Calculated properties

interstitial O near the interface of amorphous HfO2 on amorphous Al2O3, 5.1 Å into the amorphous Al2O3 from interface 2, bonded to 2 O at charge +2, bonded to 3 Al at charge -2 by HSE06 (remark: one site in one model; a metastable level; the glass itself may hold the carrier; the defect moves or rebonds away from this site; its depth differs with its charge; this method missed its lab check) -> Et − Ev (+1/0), a-HfO2 0.54 eV, depth of the (+1/0) defect level below the conduction band edge of amorphous HfO2 5.02 eV, Et − Ev (+1/0), a-Al2O3 0.40 eV, depth of the (+1/0) defect level below the conduction band edge of amorphous Al2O3 5.03 eV
hydrogen interstitial near the heterointerface of an amorphous HfO2 film on amorphous SiO2, 0.8 Å into the amorphous HfO2 from interface 1, bonded to 1 O at charge +1, bonded to 2 Hf at charge -1 by r²SCAN (remark: one site in one model; the same calculation in HSE06 missed its lab check) -> Et − Ev (+1/-1), a-HfO2 2.81 eV